We ran SevenNet-l3i5 (machine-learned potential) on trigonal LuO3Y (P3m1) and found that its elastic constant C44 is 75.42 GPa, its Poisson's ratio (Hill average) is 0.387, its longitudinal speed of sound in a polycrystal is 4.970 km/s, its transverse speed of sound in a polycrystal is 2.133 km/s and its elastic Debye temperature is 302.6 K.
We ran PET-OMat-S (machine-learned potential) on hexagonal AlC4SiV6 (P-6m2) and found that its elastic constant C44 is 165.6 GPa.
When rhombohedral AuCs5Sb2 (R-3m) is calculated with MACE-MPA-0 (machine-learned potential), the elastic constant C44 is 3.00 GPa, the Poisson's ratio (Hill average) is 0.324, the longitudinal speed of sound in a polycrystal is 2.132 km/s, the transverse speed of sound in a polycrystal is 1.088 km/s and the elastic Debye temperature is 101.1 K.
We ran PET-OMat-S (machine-learned potential) on trigonal AlCoIr2 (P3m1) and found that its elastic constant C44 is 104.4 GPa, its Poisson's ratio (Hill average) is 0.259, its longitudinal speed of sound in a polycrystal is 5.228 km/s, its transverse speed of sound in a polycrystal is 2.980 km/s and its elastic Debye temperature is 413.8 K.
When Pd (palladium) is calculated with GGA-PBE, the elastic constant C44 is 63.72 GPa, the Poisson's ratio (Hill average) is 0.382, the longitudinal speed of sound in a polycrystal is 4.425 km/s, the transverse speed of sound in a polycrystal is 1.937 km/s and the elastic Debye temperature is 262.2 K. When it is measured, the C44 is 71.2 GPa (single crystal), the Poisson's ratio is 0.394 (fcc), the longitudinal speed of sound is 4540 m/s (fcc, 293 K), the transverse speed of sound is 1900 m/s, or 1.9 km/s (fcc) and the Debye temperature is 283 K (fcc, 0 K, calorimetric).
We ran PET-OMat-S (machine-learned potential) on rhombohedral FeMg3S8 (R-3) and found that its elastic constant C44 is 49.41 GPa, its Poisson's ratio (Hill average) is 0.256, its longitudinal speed of sound in a polycrystal is 6.760 km/s, its transverse speed of sound in a polycrystal is 3.869 km/s and its elastic Debye temperature is 493.9 K.
We ran r2SCAN+D3(BJ)-ATM on tetragonal stannous oxide (started as P4/nmm) and found that its elastic constant C44 is 29.91 GPa.
We ran SevenNet-0 (machine-learned potential) on rhombohedral FePd (iron palladium) (R-3m) and found that its elastic constant C44 is 45.69 GPa, its Poisson's ratio (Hill average) is 0.303, its longitudinal speed of sound in a polycrystal is 4.236 km/s, its transverse speed of sound in a polycrystal is 2.253 km/s and its elastic Debye temperature is 312.4 K.